Simulation summary

m-hafnium(IV) oxide, (C_{O} + Sr_{Hf}) complex, charge +2, at a 3-fold site of O, C1 symmetry, local vibrational mode: the highest of 3, mainly a stretch of O-C | RPBE at r²SCAN's lattice (remark: its lab check passed, but had no case like this) | harmonic wavenumber 1291 cm-1
reaction NiO(Cp)* → NiO* + (Cp)* on Ni(111) | RPBE//rev-vdW-DF2 (remark: this method puts whole depositions too far uphill) | reaction energy (each species adsorbed separately) 0.27 eV
amorphous 3:1:2 indium-gallium-zinc oxide, In atom (bonded to 4 O; 3.67 Å from the defect) at an O vacancy (charge 0; the missing O was bonded to 1 In, 1 Ga and 2 Zn; nearest metals In at 1.4 Å, Zn at 1.8 Å, Zn at 2.6 Å, Ga at 3.0 Å and Ga at 3.6 Å) | LAK on r²SCAN geometries (remark: such values missed their lab check, which had only other elements; a learned potential made the glass) | quadrupole coupling C_Q of ¹¹⁵In 261 MHz
Y-doped m-ZrO2 (P21/c, 12.5% cation substitution, charge-compensating vacancies at 3.12% of O sites, dopants sequentially filling neighboring cation planes normal to the polar-phase b axis), Zr28Y4O62 supercell, cell shape and volume relaxed to zero stress | HSE06 on r²SCAN+rVV10 geometries (remark: not checked against measurements; the polar phase is strongly distorted) | highest filled level relative to the polar Pca21 phase's (aligned at the anions) 0.01 eV | lowest empty level relative to the polar Pca21 phase's (aligned at the anions) -0.28 eV